DFT results

Calculations on KNa<sub>2</sub>InF<sub>6</sub> in R3, #146 with DFT (r2SCAN) yield a volume per atom of 15 Å3/atom.

With DFT (r2SCAN), we obtain for CoNiPt<sub>2</sub> in P4/mmm, #123 a volume per atom of 13 Å3/atom.

With DFT (r2SCAN), we obtain for PtAuAl<sub>4</sub> in P4/mmm, #123 a volume per atom of 18 Å3/atom.

Calculations on Y3NbPd12 in P4/mmm with DFT (r2SCAN) yield a volume per atom of 17 Å3/atom.

With DFT (r2SCAN), we obtain for Ag<sub>2</sub>Zn<sub>7</sub>Al<sub>2</sub> in C2/m, #12 a volume per atom of 16 Å3/atom.

With r2SCAN+rVV10, we obtain for Y<sub>3</sub>CoTe in P2<sub>1</sub>/m, #11 a volume per atom of 26 Å3/atom.

Calculations on cesium neptunyl(VI) tetrachloride (Cs<sub>2</sub>NpO<sub>2</sub>Cl<sub>4</sub>) in I4/mmm, #139 with r2SCAN+rVV10 yield a volume per atom of 30 Å3/atom.

With DFT (r2SCAN), we obtain for CrPd<sub>14</sub>Ga in P4/mmm, #123 a volume per atom of 15 Å3/atom.